Computed values

crystal, system, theory, remark, "lowest removal energy found among the sites, with any ligands supplied by the surface [eV]"
"initially bare diamond(100), with symmetric dimers (2×1), after adsorbing 11.9 Cl per nm²", "removal of one surface atom as CCl4(g), 1.01 nm² cell", r2SCAN+rVV10, not checked against measurements; an upper bound; its electronic state is in doubt; r2SCAN+rVV10's magnetism here may be an artefact, 2.85
"Ag(111) slab, initially bare, with F surface coverage of 27.8 atoms per square nanometre", "removal of one surface atom as Ag(g), 0.86 nm² supercell", rev-vdW-DF2//r2SCAN+rVV10, "not checked against measurements; a rebuilt layer, which a real surface needn't reach; an upper bound", 2.81
"N adsorbed on clean InP(110), coverage 4.1 nm⁻²", "removal of one surface atom as In(g), 1.47 nm² supercell", rev-vdW-DF2//r2SCAN+rVV10, "not checked against measurements; a rebuilt layer, which a real surface needn't reach; an upper bound", 3.57
pristine Cu2O(111) after adsorption of 7.3 HBr/nm², "removal of one surface atom as CuBr(g), 1.24 nm² supercell", rev-vdW-DF2//r2SCAN+rVV10, "not checked against measurements; a rebuilt layer, which a real surface needn't reach; an upper bound", 1.91
initially bare 4H-SiC(11-20) after adsorption of 7.5 H per nm², "removal of one surface atom as CH4(g), 1.07 nm² supercell", HSE06//r2SCAN+rVV10, not checked against measurements; an upper bound, 4.67
initially bare anatase TiO2(001) surface at an adsorbed HCl coverage of 10.9 nm⁻², "removal of one surface atom as TiCl4(g), 1.28 nm² supercell", RPBE//r2SCAN+rVV10, "not checked against measurements; a rebuilt layer, which a real surface needn't reach; an upper bound; the starting surface has a lower form", -0.27
"(2×1) Ge(100) with H on every dimer atom, one each, plus 4.7 adsorbed HCl per nm²", "removal of one surface atom as GeCl2(g), 1.28 nm² supercell", HSE06//r2SCAN+rVV10, "not checked against measurements; a rebuilt layer, which a real surface needn't reach; an upper bound", 0.62
"hydroxylated monoclinic ZrO2 (001) surface with 7.5 bridging OH/nm², after uptake of 1.9 HCl/nm²", "removal of one surface atom as H2O(g), 1.07 nm² supercell", RPBE//r2SCAN+rVV10, not checked against measurements; an upper bound, 0.51
"Si0.5Ge0.5(100) with the buckled-dimer p(2×2) reconstruction, originally bare, with an adsorbed O density of 6.5 atoms nm⁻²", "removal of one surface atom as Si(g), 1.23 nm² supercell", r2SCAN+rVV10, "not checked against measurements; a rebuilt layer, which a real surface needn't reach; an upper bound; one random arrangement of the alloy", 6.14
"initially bare tetragonal SrTiO3(001), TiO2-ended, after adsorbing 9.9 HCl per nm²", "removal of one surface atom as SrCl2(g), 1.21 nm² cell", RPBE//r2SCAN+rVV10, "not checked against measurements; a rebuilt layer, which a real surface needn't reach; an upper bound", 2.30
"F adsorbed on clean GaAs(110), coverage 3.0 nm⁻²", "removal of one surface atom as AsF3(g), 1.35 nm² supercell", HSE06//r2SCAN+rVV10, "not checked against measurements; a rebuilt layer, which a real surface needn't reach; an upper bound", 4.15
"Mo(211) slab, initially bare, with S surface coverage of 6.2 atoms per square nanometre", "removal of one surface atom as Mo(g), 0.97 nm² supercell", r2SCAN+rVV10, not checked against measurements; an upper bound; r2SCAN+rVV10's magnetism here may be an artefact, 6.38
"α-quartz SiO2(10-10) with 7.6 vicinal silanols per nm², after adsorbing 6.1 HF per nm²", "removal of one surface atom as H2O(g), 1.31 nm² cell", HSE06//r2SCAN+rVV10, not checked against measurements; an upper bound, 0.55
"Ir(100) slab, initially bare, with O surface coverage of 3.4 atoms per square nanometre", "removal of one surface atom as IrO2(g), 1.18 nm² supercell", r2SCAN+rVV10, not checked against measurements; an upper bound, 7.19
"rearranged form of bare β-Si3N4(0001), after replacing 2.7 N per nm² by 3 Br each", "removal of one surface atom as SiBr4(g), 1.50 nm² cell", HSE06//r2SCAN+rVV10, "not checked against measurements; a rebuilt layer, which a real surface needn't reach; an upper bound", 1.51
"W(100) slab, initially bare, with F surface coverage of 7.5 atoms per square nanometre", "removal of one surface atom as WF4(g), 0.80 nm² supercell", r2SCAN+rVV10, not checked against measurements; an upper bound; r2SCAN+rVV10's magnetism here may be an artefact, 8.37
"AlN(0001), with three F for every four top Al atoms, after replacing 1.0 N per nm² by 3 F each", "removal of one surface atom as AlF3(g), 1.00 nm² cell", rev-vdW-DF2//r2SCAN+rVV10, "not checked against measurements; a rebuilt layer, which a real surface needn't reach; an upper bound; the polar slab has an unscreened field", 4.63
"fluorinated MgO(111), with 13.1 bridging F per nm², after adsorbing 8.7 HF per nm²", "removal of one surface atom as MgF2(g), 0.92 nm² cell", rev-vdW-DF2//r2SCAN+rVV10, "not checked against measurements; a rebuilt layer, which a real surface needn't reach; an upper bound", 4.60
"Cl adsorbed on clean ZrN(100), coverage 14.3 nm⁻²", "removal of one surface atom as ZrCl4(g), 0.84 nm² supercell", r2SCAN+rVV10, "not checked against measurements; a rebuilt layer, which a real surface needn't reach; an upper bound; its electronic state is in doubt; the slab may be too thin; this coverage is unstable against its neighbours, or a lower structure was missed", 1.80
"rearranged form of fluorinated α-Al2O3(1-102), with terminal F and bridging F, after replacing 0.8 O per nm² by 2 F each", "removal of one surface atom as AlF3(g), 1.22 nm² supercell", RPBE//r2SCAN+rVV10, "not checked against measurements; a rebuilt layer, which a real surface needn't reach; an upper bound", 2.16
initially pristine α-MoO3(010) with HBr adsorbed at 5.4 nm⁻², "removal of one surface atom as H2O(g), 1.29 nm² supercell", rev-vdW-DF2//r2SCAN+rVV10, "not checked against measurements; a rebuilt layer, which a real surface needn't reach; an upper bound; the slab may be too thin", 1.57
"initially bare hexagonal La2O3(0001), after adsorbing 5.8 HBr per nm²", "removal of one surface atom as LaBr3(g), 1.20 nm² cell", r2SCAN+rVV10, "not checked against measurements; a rebuilt layer, which a real surface needn't reach; an upper bound", 6.10
"fluorinated monoclinic-phase HfO2(001), 7.6 bridging F per nm², after adsorbing 1.9 HF per nm²", "removal of one surface atom as HfF4(g), 1.05 nm² supercell", RPBE//r2SCAN+rVV10, not checked against measurements; an upper bound; the starting surface has a lower form, 2.35
"GaN(10-10) (one NH2 per top Ga, one H per top N) after HCl adsorption of 6.1 nm⁻²", "removal of one surface atom as GaCl3(g), 0.99 nm² supercell", RPBE//r2SCAN+rVV10, not checked against measurements; an upper bound, 0.96
"CoSi2(111) with an Si-Co-Si surface trilayer, originally bare, with an adsorbed O density of 0.9 atoms nm⁻²", "removal of one surface atom as Co(g), 1.10 nm² supercell", RPBE//r2SCAN+rVV10, not checked against measurements; an upper bound, 4.70
surface obtained from bare rutile GeO2(110) by removing 3.7 O per nm² and incorporating 2 F for every O lost, "removal of one surface atom as GeF4(g), 1.07 nm² supercell", r2SCAN+rVV10, not checked against measurements; an upper bound; sensitive to the slab's thickness, 4.03
"Ru(0001) slab, initially bare, with I surface coverage of 5.3 atoms per square nanometre", "removal of one surface atom as RuI3(g), 0.76 nm² supercell", r2SCAN+rVV10, not checked against measurements; an upper bound, 11.31
initially unpassivated cubic TaN(100) with oxygen adsorbed to an areal density of 15.6 atoms/nm², "removal of one surface atom as Ta(g), 0.77 nm² supercell", rev-vdW-DF2//r2SCAN+rVV10, "not checked against measurements; a rebuilt layer, which a real surface needn't reach; an upper bound; r2SCAN+rVV10's magnetism here may be an artefact; the slab may be too thin; the starting surface has a lower form", 14.20
"initially bare In0.5Ga0.5As(110), after adsorbing 4.1 Cl per nm²", "removal of one surface atom as InCl(g), 1.46 nm² cell", RPBE//r2SCAN+rVV10, "not checked against measurements; a rebuilt layer, which a real surface needn't reach; an upper bound; the alloy is an ordered stand-in", 1.29
initially clean bixbyite Y2O3(111) after adsorption of 3.1 HBr/nm², "removal of one surface atom as H2O(g), 1.94 nm² supercell", RPBE//r2SCAN+rVV10, "not checked against measurements; a rebuilt layer, which a real surface needn't reach; an upper bound", 1.05
"initially bare monoclinic WO3(001), after replacing 2.8 O per nm² by 2 Br each", "removal of one surface atom as WO2Br2(g), 1.08 nm² cell", HSE06//r2SCAN+rVV10, not checked against measurements; an upper bound, 2.04
"Cl adsorbed on clean RuAl(110), coverage 12.0 nm⁻²", "removal of one surface atom as AlCl3(g), 1.00 nm² supercell", r2SCAN+rVV10, "not checked against measurements; a rebuilt layer, which a real surface needn't reach; an upper bound; r2SCAN+rVV10's magnetism here may be an artefact", 1.62